DFT results

Be4BPS4 in R3m, rhombohedral, start: r²SCAN by GW (G₀W₀@r2SCAN) -> calculated E_gap 3.87 eV